{"compound": "InAlPSb", "space_group": "No. 47", "method": "WC", "remark": "doubtful: it includes the strain energy of another functional's geometry", "ΔHf [eV per atom]": 0.3}
{"compound": "Nb6GeSb", "space_group": "Pm-3", "method": "RPA@r2SCAN", "ΔHf [eV per atom]": -0.3}
{"compound": "Ca6Si2NF", "space_group": "Fm-3m", "method": "PBEsol", "ΔHf [eV per atom]": -1.2}
{"compound": "TiSn2S6", "space_group": "P-31m", "method": "LDA", "remark": "doubtful: it includes the strain energy of another functional's geometry", "ΔHf [eV per atom]": -0.7}
{"compound": "GaB2N2P", "space_group": "No. 156", "method": "r²SCAN", "ΔHf [eV per atom]": -0.4}
{"compound": "W2GaC", "space_group": "No. 160", "method": "SOGGA11", "ΔHf [eV per atom]": 0.0}
{"compound": "NiCoSn4", "space_group": "I422", "method": "optB86b-vdW", "ΔHf [eV per atom]": -0.2}
{"compound": "Hf2N2O", "space_group": "No. 139", "method": "MS0", "ΔHf [eV per atom]": -2.4}
{"compound": "Ti2Ir3CuSi4", "space_group": "No. 115", "method": "r²SCAN", "ΔHf [eV per atom]": -0.7}
{"compound": "CoIrGe2", "space_group": "No. 4", "method": "MACE-MPA-0 (machine-learned potential)", "ΔHf [eV per atom]": -0.2}
{"compound": "MgIn7", "space_group": "No. 225", "method": "HSE06", "remark": "doubtful: it includes the strain energy of another functional's geometry", "ΔHf [eV per atom]": 0.0}
{"compound": "Ni7Ge", "space_group": "P-6m2", "method": "PET-OMat-S (machine-learned potential)", "ΔHf [eV per atom]": -0.1}
{"compound": "Hf2NbTe6", "space_group": "No. 12", "method": "LDA", "remark": "doubtful: it includes the strain energy of another functional's geometry", "ΔHf [eV per atom]": -0.6}
{"compound": "polar orthorhombic ZrO2", "method": "LDA", "remark": "doubtful: it includes the strain energy of another functional's geometry", "ΔHf [eV per atom]": -3.8, "measured": "ZrO2 (phase not stated): formation enthalpy -1097 kJ/mol (298 K)"}
{"compound": "Sc3P2Bi", "space_group": "No. 194", "method": "MACE-MPA-0 (machine-learned potential)", "ΔHf [eV per atom]": -1.3}
{"compound": "Ca3Cu7MgZn", "space_group": "No. 166", "system": "R-3m order with 0% unlike pairs", "method": "PBEsol", "ΔHf [eV per atom]": -0.1}
{"compound": "MgLa2Te4", "space_group": "R-3m", "method": "rev-vdW-DF2", "ΔHf [eV per atom]": -1.3}
{"compound": "Fe2Au6Ag", "space_group": "No. 12", "method": "PBEsol", "ΔHf [eV per atom]": 0.1}
{"compound": "CeNiMg3Al", "space_group": "No. 63", "method": "HSE06", "remark": "doubtful: it relaxed to a cell whose proportions differ from the given one's by over 8%", "ΔHf [eV per atom]": -0.3}
{"compound": "HfRhSn", "space_group": "No. 62", "method": "HSE06", "ΔHf [eV per atom]": -0.8}
{"compound": "BAl6As6Sb", "space_group": "No. 160", "method": "MACE-MPA-0 (machine-learned potential)", "ΔHf [eV per atom]": -0.2}
{"compound": "VS2H", "space_group": "R3m", "method": "LDA", "ΔHf [eV per atom]": -0.9}
{"compound": "MgZrNi2Sb2", "space_group": "No. 160", "method": "r²SCAN", "ΔHf [eV per atom]": -0.7}
{"compound": "TaMoRuNi5", "space_group": "No. 25", "method": "LDA", "remark": "doubtful: it includes the strain energy of another functional's geometry", "ΔHf [eV per atom]": -0.2}